Simulation summary

a 6-atom Sn cluster on Si(111), with one CH3 on each top Si atom, lowest form found, unreacted with the surface by r2SCAN+rVV10 (remark: this method missed its lab check) → island binding energy per atom with respect to well-separated adatoms (> 0 if bound) 2.34 eV, per-atom atomization energy of the supported cluster, to free atoms and the bare surface 2.76 eV, energy required to break up into separate 4- and 2-atom clusters on the surface 4.02 eV, energy required to break up into separate 3- and 3-atom clusters on the surface 4.54 eV